| crystal | symmetry | system | method | result |
|---|---|---|---|---|
| orthorhombic MnBiO4 | Cmmm | Cd substitutional on Mn, on 1 of 4 sublattice sites | HSE06 hybrid DFT | average DOS within approximately ±0.4 eV of the Fermi level 0.084 states/eV per atom; spin polarisation of the electronic states near the Fermi level 21.46 %; net magnetic moment of the simulation cell (spin only) 10.41 μB; maximum atom-resolved spin moment 3.595 μB |
| orthorhombic MoPt2Si3 | Pmc21 | vanadium substitutional on Mo, on 1 of 4 sublattice sites | HSE06 hybrid DFT | average DOS within approximately ±0.4 eV of the Fermi level 0.146 states/eV per atom |
| Hf5ZnSb3 | P63/mcm | - | r2SCAN+SOC | average DOS within approximately ±0.4 eV of the Fermi level 0.425 states/eV per atom |
| tetragonal FeNi2W | P4/mmm | Mn substitutional on Fe, 12.5% Mn substitution | DFT (PBEsol) | average DOS within approximately ±0.4 eV of the Fermi level 0.768 states/eV per atom |
| monoclinic Sr4Ir2NiPtGa8 | Cm | - | v2-sregTM | average DOS within approximately ±0.4 eV of the Fermi level 0.487 states/eV per atom |
| triclinic Hf5N2 | P-1 | - | r2SCAN meta-GGA | average DOS within approximately ±0.4 eV of the Fermi level 0.522 states/eV per atom |
| MgSc14Hf | P4/mmm | neutral Sc vacancy (site 5 of 5), 32-atom cell | HSE06 hybrid DFT | average DOS within approximately ±0.4 eV of the Fermi level 1.193 states/eV per atom |
| trigonal Hf2TiV2S10 | P-3m1 | neutral S vacancy (site 2 of 5), 45 atoms per supercell | r2SCAN+rVV10 | average DOS within approximately ±0.4 eV of the Fermi level 0.377 states/eV per atom; spin polarisation of the electronic states near the Fermi level 84.35 %; net magnetic moment of the simulation cell (spin only) 8.001 μB; maximum atom-resolved spin moment 1.249 μB |